DFT results

ordered Ba0.2Sr0.8 in R-3m, Sr(i)^{×} center, strontium-rich, 35 atoms/cell by SevenNet-l3i5 (machine-learned potential) => E_f 1.91 eV
BeMg2S2Se in P3m1, Mg(Be)^{×} center, 24-atom host supercell, chemical potentials taken from the elemental phases by MS2 (remark: doubtful: it includes the strain energy of another functional's geometry) => E_f -1.44 eV
Ti2CoAl3 in Pmm2, V(Al)^{×} center (site 5 of 6), 48-atom host supercell, chemical potentials taken from the elemental phases by DFT-PBEsol => E_f 2.36 eV
In3Al2P3As2 in Cm, V(In)^{×} center (site 2 of 3), 30-atom host supercell, chemical potentials taken from the elemental phases by DFT-PBEsol (remark: doubtful) => E_f 2.74 eV
LiNbO3-type magnesium metasilicate, V(Mg)^{×} center, 40-atom host supercell, chemical potentials taken from the elemental phases by PBEsol+D3(BJ) (remark: doubtful: it includes the strain energy of another functional's geometry) => E_f 8.90 eV
ZrBeSi in P63/mmc, neutral Be-on-Si antisite, 24-atom cell, from the pure elements by DFT-PBE (remark: doubtful: it includes the strain energy of another functional's geometry) => E_f 1.15 eV
ordered In0.5Ga0.5P in P3m1, Ga(In)^{×} center (site 3 of 3), 36-atom host supercell, chemical potentials taken from the elemental phases by PET-OMat-S (machine-learned potential) => E_f -0.47 eV
zinc-blende Si0.5Ge0.5, H(i)^{×} center, silicon-rich, 32 atoms/cell by DFT-PBEsol (remark: doubtful) => E_f 1.21 eV
Ti2N2O in Cmc21, V(N)^{×} center, 30-atom host supercell, chemical potentials taken from the elemental phases by DFT-PBE => E_f 3.81 eV
TaRuN in P4/nmm, V(N)^{×} center, 24-atom host supercell, chemical potentials taken from the elemental phases by DFT-PBE => E_f 1.37 eV
CuPt-ordered GaP0.5As0.5, V(P)^{×} center, 28-atom host supercell, chemical potentials taken from the elemental phases by SevenNet-l3i5 (machine-learned potential) => E_f 2.71 eV
Ge3Si3N8 in Pm, neutral N vacancy (site 6 of 8), 28-atom cell, from the pure elements by DFT-PBE => E_f 2.93 eV